Calculated properties

Compound, Case, Method, Remark, "IR intensity increase ΔI per cell, as one line of the same peak height [km/mol]"
clean Si(111)-2×2 with adatoms, "gain peak (mostly the symmetric P-H stretch of PH2 bonded to Si) in the infrared difference spectrum (after less before, reacting groups only, field normal to the surface, 20 cm-1 line width) of the step PH3(g) → PH2* + H* (at an adatom and the nearest rest atom (bare Si and bare Si)), 1.5 nm² per periodic cell", r2SCAN+rVV10, "not checked against measurements; this method's intensities are noisy on Si and Ge, and weak ones by twofold or more; the product may have lower forms", 2.8
amorphous SiO2 with 4.1 OH per nm², "gain peak (mostly the O-H stretch of hydrogen-bonded OH bonded to Si) in the infrared difference spectrum (after less before, reacting groups only, field normal to the surface, 20 cm-1 line width) of the step O-H* + SiPh(OMe)3 → O-SiPh(OMe)2* + MeOH, 1.5 nm² cell", r2SCAN+rVV10, "not checked against measurements; one small patch, and a learned potential made the glass; the product may have lower forms", 190